At the HSE level, missing oxygen atom in an amorphous InGaZnO$_{4}$ network quenched at 270 K/ps (mean over 3 sites with 1 In + 1 Ga + 1 Zn around the O site) (remark: a learned potential made the glass; not checked against measurements) shows an E$_{m}$,min for one vacancy hop, q = +2 of 0.69 eV.